First-principles data

crystal; system; functional; remark; polymorph energy of the bulk from which the slab was cut, measured from the monoclinic (P21/c) bulk [meV per cation]
free-standing ZrO2 slab (parent phase: polar orthorhombic Pca21, orientation: (001), cation layers: 6); 2 HCl added per 27 Å² cell on each of the two surfaces, polar c axis, (+) and (−) faces those of the as-cut slab; one-shot HSE06 on r2SCAN+rVV10 orbitals and geometries; not checked against measurements; 62.4